interstitially incorporated Mg in amorphous Ru<sub>50</sub>Ta<sub>50</sub> (initial guess: largest voids, structure relaxed, mean across sites) was studied in PBEsol on r2SCAN geometries (remark: not checked against measurements; a learned potential made the glass; other atoms move most in some hops), where its solution energy at the easiest hop's saddle (against bulk Mg) equals 2.54 eV.